Simulation summary

We ran transition-state theory on ωB97M-V//r2SCAN+rVV10 on phenylphosphonic acid adsorbed on methyl-functionalized amorphous SiO2 (model of SiOCH) with 2.8 Si-CH3/nm² and 1.4 OH/nm² (cell footprint 1.45 nm²) (remark: not checked against measurements; one patch of a glass that a learned potential made; the slab may have a lower form) and found that its Arrhenius activation energy of molecular desorption (250 °C) is 1.38 eV, its log10 of the rate constant of molecular desorption in s⁻¹ (150 °C) is 2.8, its log10 of the rate constant of molecular desorption in s⁻¹ (250 °C) is 6.0, its log10 of the rate constant of molecular desorption in s⁻¹ (350 °C) is 8.1 and its log10 of the rate constant of molecular desorption in s⁻¹ (450 °C) is 9.6.